Computed values

crystal  symmetry  system  method  remark  result
cassiterite (tin dioxide)  -  nitrogen atom occupying an oxygen lattice site  r2SCAN meta-GGA  -  transition level above valence band (0/-1) 1.65 eV
monoclinic silver antimony sulfide  C2/c, #15  small electron polaron  r2SCAN meta-GGA  no self-trapped carrier was found  trapping energy 0.00 eV
(0001)-oriented hexagonal ZrHfSbP surface  P6_3mc, #186  Zr termination above P  r2SCAN meta-GGA  -  work function 4.04 eV
palmierite-type barium orthovanadate  -  silicon atom occupying a vanadium lattice site  r2SCAN with HSE06 band edges  -  zero phonon line (electron capture at charge 0) 3.94 eV; relaxation energy (electron capture at charge 0) 0.97 eV; mean phonon energy (electron capture at charge 0) 51 meV; lower bound on the Huang Rhys factor (electron capture at charge 0) 19.1; classical barrier to nonradiative capture (electron capture at charge 0) 2.27 eV; emission peak if radiative (electron capture at charge 0) 2.97 eV
monoclinic TaInSr2O6  C2/m, #12  nitrogen atom occupying an oxygen lattice site, Wyckoff 8j, x = 0.04, y = 0.26, z = 0.3  r2SCAN with HSE06 band edges  -  emission width at 300 K (electron capture at charge 0) 0.71 eV
(100)-oriented tetragonal Al2Rh3Mg surface  P4/mmm, #123  a half layer of MgAl2 termination above 3 Rh  r2SCAN meta-GGA  -  surface energy 2.49 J/m2
(010)-oriented orthorhombic SmBS3 surface  Pna2_1, #33  S termination above S, from the bulk band edges  r2SCAN meta-GGA  4f levels left out  electron affinity 3.75 eV
cubic bismuth(III) carbonate (Bi2(CO3)3)  I2_13, #199  (111)-oriented surface, 3 O termination above 3 O and 3 O, from the bulk band edges  HSE06 hybrid DFT  -  ionization energy 8.13 eV
aluminum nitride (AlN)  -  pair made of a hydrogen interstitial and a lithium atom occupying an aluminum lattice site  r2SCAN meta-GGA  -  binding energy (positive if they attract) (Li_Al(0) + H_i(+1) → Li_Al–H_i(+1)) 1.43 eV; binding energy (positive if they attract) (Li_Al(-1) + H_i(+1) → Li_Al–H_i(0)) 1.97 eV; binding energy (positive if they attract) (Li_Al(-2) + H_i(+1) → Li_Al–H_i(-1)) 2.73 eV; binding energy (positive if they attract) (Li_Al(-2) + H_i(-1) → Li_Al–H_i(-3)) -0.85 eV
(001)-oriented monoclinic IrSb2 surface  P2_1/c, #14  Sb termination above Sb and Ir, from the bulk band edges  r2SCAN meta-GGA  -  electron affinity 4.19 eV
15R-ZnS  R3m  S on Zn's site, site 3a at 0 0 0  DD-RSH-CAM  -  transition level above valence band (+2/+1) 0.43 eV; transition level below conduction band (+2/+1) 3.70 eV; transition level above valence band (+1/0) 1.12 eV; transition level below conduction band (+1/0) 3.02 eV; transition level above valence band (0/-1) 2.63 eV; transition level below conduction band (0/-1) 1.50 eV
rock-salt TaC  Fm-3m  dilute Pt solute  r2SCAN meta-GGA  it replaces C  heat of solution at saturation 4.24 eV; change of volume 15.1 Å³ per solute atom; strongest binding with a neighbouring vacancy -0.26 eV
chalcopyrite InGaP2  I-42d  P vacancy  r2SCAN with HSE06 band edges  -  zero phonon line (hole capture at charge 0) 1.31 eV; relaxation energy (hole capture at charge 0) 0.41 eV; mean phonon energy (hole capture at charge 0) 17 meV; lower bound on the Huang Rhys factor (hole capture at charge 0) 23.8; classical barrier to nonradiative capture (hole capture at charge 0) 0.48 eV; emission peak if radiative (hole capture at charge 0) 0.89 eV
monoclinic hafnium oxide  -  pair made of a niobium atom occupying a hafnium lattice site and a carbon atom occupying an oxygen lattice site  HSE06 hybrid DFT  C_O–Nb_Hf(+7) may not be converged  metastable transition level above valence band (+7/+6) 2.51 eV; metastable transition level below conduction band (+7/+6) 3.18 eV
silicon (Si)  -  pair made of a germanium substitutional and a gold substitutional  HSE06 hybrid DFT  -  binding energy (positive if they attract) (Au_Si(+1) + Ge_Si(0) → Au_Si–Ge_Si(+1)) 0.04 eV; binding energy (positive if they attract) (Au_Si(0) + Ge_Si(0) → Au_Si–Ge_Si(0)) -0.02 eV; binding energy (positive if they attract) (Au_Si(-1) + Ge_Si(0) → Au_Si–Ge_Si(-1)) -0.06 eV
delafossite copper scandium oxide  R-3m, #166  scandium vacancy  r2SCAN with HSE06 band edges  further charges may be stable  zero phonon line (electron capture at charge -2) 2.70 eV
(001)-oriented monoclinic Y3LaSe6 surface  P2_1/m, #11  a half layer of Y termination above Se  r2SCAN+rVV10  -  tensile surface stress averaged over directions -0.8 N/m
SrCa(CO3)2  Pmc21  (100) surface, ending in O over SrCO, from the bulk band edges  HSE06 hybrid DFT  -  electron affinity 1.29 eV
orthorhombic strontium tetraborate (SrB4O7)  Pmn2_1, #31  (100)-oriented surface, B termination above 2 O, from the bulk band edges  r2SCAN meta-GGA  -  electron affinity 0.21 eV
B-tantalum pentoxide  C2/c, #15  nitrogen atom occupying an oxygen lattice site, 8f site at (0.11, 0.45, 0.97)  r2SCAN with HSE06 band edges  -  zero phonon line (electron capture at charge 0) 2.75 eV; relaxation energy (electron capture at charge 0) 1.05 eV; mean phonon energy (electron capture at charge 0) 60 meV; lower bound on the Huang Rhys factor (electron capture at charge 0) 17.6; classical barrier to nonradiative capture (electron capture at charge 0) 0.69 eV; emission peak if radiative (electron capture at charge 0) 1.70 eV
monoclinic C12H16CaK2N12O16  C2/m, #12  fluorine atom occupying an oxygen lattice site, Wyckoff 4i, x = 0.11, y = 0, z = 0.33, at equilibrium with the decomposition phases  r2SCAN+rVV10 with HSE06 band edges  -  formation energy with Fermi level at valence band top (charge +1) -2.58 eV; formation energy with Fermi level at valence band top (charge 0) 2.48 eV; formation energy with Fermi level at valence band top (charge -1) 5.63 eV
Al8SbAs7  F-43m  (110) surface, ending in Al4SbAs3 over Al4As4, from the bulk band edges  r2SCAN meta-GGA  -  ionization energy 5.42 eV
C6H12O2  P-1  Cl on O's site, site 2i at 0.37 0.2 0.49  r2SCAN+rVV10 with HSE06 band edges  -  transition level above valence band (+1/0) 2.81 eV; transition level below conduction band (+1/0) 4.32 eV; transition level above valence band (0/-1) 5.46 eV; transition level below conduction band (0/-1) 1.66 eV
In2(CN2)3  R-3c  -  r2SCAN with HSE06 band edges  -  p type limit above valence band 1.42 eV; n type limit below conduction band -0.34 eV
CaPdSi  P21/c  (010) surface, ending in CaPdSi over CaPdSi  r2SCAN meta-GGA  -  surface energy 1.21 J/m2
(100)-oriented orthorhombic strontium zirconate surface  Pnma, #62  2 O termination above SrO  r2SCAN meta-GGA  -  outer atoms move out from slab middle (O) -0.33 Å
alpha-Al2O3  R-3c  C on O's site next to Si on Al's site  HSE06 hybrid DFT  -  metastable transition level above valence band (+4/+3) 1.39 eV; metastable transition level below conduction band (+4/+3) 6.71 eV; metastable transition level above valence band (-1/-2) 7.92 eV; metastable transition level below conduction band (-1/-2) 0.19 eV; metastable transition level above valence band (-2/-3) 7.19 eV; metastable transition level below conduction band (-2/-3) 0.92 eV
cubic BaCl2  Fm-3m  (331) surface, ending in Cl over Ba  r2SCAN+rVV10  -  outer atoms move out from slab middle (Cl) 0.03 Å
ZnSi0.75Ge0.25N2  Pna2_1, #33  randomly substituted solid solution  r2SCAN meta-GGA  -  mean nearest neighbour distances (Si–N) 1.75 Å; mean nearest neighbour distances (Ge–N) 1.85 Å
(101)-oriented tetragonal CuZr2 surface  -  a half layer of Cu termination above Zr  r2SCAN meta-GGA  -  surface energy 1.99 J/m2
Fe2RhPt  P4/mmm  (111) surface, ending in Fe2RhPt over Fe2RhPt  r2SCAN meta-GGA  -  tensile surface stress averaged over directions 2.6 N/m
tetragonal Ag2SrBaTe2F2  P4mm, #99  lithium atom occupying a strontium lattice site  HSE06 hybrid DFT  -  transition level above valence band (0/-1) 0.07 eV; transition level below conduction band (0/-1) 2.22 eV